iron diboride (P6/mmm, #191) (+2.4% axial strain in the [0001] direction) was studied in DFT (PBEsol), where its electronic density of states near the Fermi level (within about 0.2 eV) equals 0.801 states/eV per atom, its Fermi velocity averaged over the Fermi surface equals 2.785 10⁵ m/s, its spin polarisation of the electronic states near the Fermi level equals -57.27 %, its largest atomic spin magnetic moment equals 0.643 μ_B and its stress along the uniaxial loading direction (positive for tension) equals 5.129 GPa. MoNbP4Ta2 (Pmm2, #25) was studied in DFT (PBEsol), where its electronic density of states near the Fermi level (within about 0.2 eV) equals 0.322 states/eV per atom.